EAM (force field) gives FeNi2 [Cmmm] (+1.5% biaxial strain in the (100) plane) a strain energy per atom of 4.395 meV per atom and a half-trace of the in-plane stress tensor (compression negative) of 3.998 GPa.

DFT (PBEsol) predicts that ordered Ba₀.₅Sr₀.₅ZrO₃ [P4/mmm] (+0.75% isotropic strain within the (001) plane) has a strain energy per atom of 1.760 meV per atom and a half-trace of the in-plane stress tensor (compression negative) of 2.687 GPa.

RPBE predicts that ordered Ba₀.₇₅Sr₀.₂₅O [Pm3̄m] (shear strain of +1.5% between the [110] and [001] directions) has a strain energy per atom of 0.625 meV per atom and a σ_shear of 0.617 GPa.

MACE-MPA-0 (machine-learned potential) predicts that RuCuGa₄ [Pmmm] (+1.5% isotropic strain within the (001) plane) has a strain energy per atom of 3.082 meV per atom and a half-trace of the in-plane stress tensor (compression negative) of 2.013 GPa.